First-principles data

formula, case, theory, remark, ΔE_rxn [eV]
"near-interface trivalent germanium (two Ge back bonds, one O back bond), GeO2 on Ge(001)", "0.9 Å into the Ge from interface 1, total charge 0, reaction: among the atoms of Ge-H + HCl, a step that breaks Ge-H and O-H and forms Ge-Cl and H-H", RPBE, one path at one site in one model; the products have a lower arrangement; not checked against measurements, 0.92
an O vacancy near the interface of SiO2 on the polar faces of 4H-SiC (model 3), "0.7 Å into the amorphous SiO2 from interface 1, the Si face, (0001), of 4H-SiC against SiO2, total charge 0, reaction: among the atoms of Si-Si + H2, a step that breaks H-H and forms Si-H and Si-H", r²SCAN+rVV10, one path at one site in one model; not checked against measurements, -1.94